Calculations on monoclinic Ra₂GeTe₂Se₂ [P2₁/m] with r2SCAN+rVV10 yield a mean Bader charge (Ra) of 1.49 e, a mean Bader charge (Ge) of 0.72 e, a mean Bader charge (Te) of -0.86 e and a mean Bader charge (Se) of -0.99 e.
With DFT-r2SCAN, we obtain for orthorhombic Ca₄PdZn₃ [Pmm2] a mean Bader charge (Ca) of 1.31 e, a mean Bader charge (Pd) of -1.69 e and a mean Bader charge (Zn) of -1.19 e.